{"formula": "cuprite copper(I) oxide", "case": "sodium at the copper position adjacent to the hydrogen interstitial, charge +1, C1 symmetry", "xc": "PBEsol at r2SCAN's lattice", "remark": "the structure may be metastable in r2SCAN", "length of the defect's H-O bond [Å]": 1.002}
{"formula": "ordered Hf0.5Zr0.5O2", "sg": "Pc", "case": "tungsten at the hafnium position adjacent to the hydrogen interstitial, polar orthorhombic phase, Hf and Zr in alternate (001) planes, charge +1, C1 symmetry", "xc": "HSE06 at r2SCAN's lattice", "length of the defect's H-O bond [Å]": 0.970, "H···O distance from the defect H atom to the nearest acceptor it points toward [Å]": 2.023}
{"formula": "theta-aluminum oxide", "case": "vacant aluminum site adjacent to the hydrogen interstitial, charge -2, Cs symmetry", "xc": "HSE06 at r2SCAN's lattice", "defect bond length d_H-O from a single-k-point calculation in the 100-site supercell [Å]": 0.960, "H···O separation between the defect's hydrogen atom and the nearest acceptor it points towards in the 100-site cell with a single k-point [Å]": 2.193}